Calculated properties

HSE06 gives monoclinic Al2 Am1 O6 Pu1 (Cm, #8) a theoretical band gap of 1.50 eV. r2SCAN+rVV10 gives tetragonal potassium hexachloroniobate(IV) (P4/mnc, #128) a theoretical band gap of 0.25 eV. HSE06 gives NiAs-type CrTe (P63/mmc) a theoretical band gap of 0.00 eV. When it is measured, the band gap is 0 eV (B8_1 (NiAs type), metallic, no gap). HSE06 gives tetragonal Au1 F6 Hf1 (I4/mmm, #139) a theoretical band gap of 2.25 eV. HSE06 predicts that Fr2TlYCl6 (Fm-3m) has a theoretical band gap of 5.04 eV. HSE06 predicts that monoclinic ordered MgTa$_{0.5}$Nb$_{1.5}$N$_{3}$ (C2/m, #12) has a theoretical band gap of 0.00 eV. HSE06 gives monoclinic Cs2 Ir1 O6 Sr2 (C2/m, #12) a theoretical band gap of 2.33 eV. HSE06 gives β-manganese orthogermanate a theoretical band gap of 1.95 eV. HSE06 gives C9H6Cl4N4O2 (P-1) a theoretical band gap of 1.81 eV. r2SCAN+U+rVV10 predicts that Tl2AgCuBr5 (Cmc21) has a theoretical band gap of 0.00 eV. HSE06 gives tetragonal In1 O6 Pd1 Ta1 (P4$_{2}$nm, #102) a theoretical band gap of 2.46 eV. HSE06 predicts that Mg3Cr2Si3O12 (Ia-3d) has a theoretical band gap of 5.59 eV.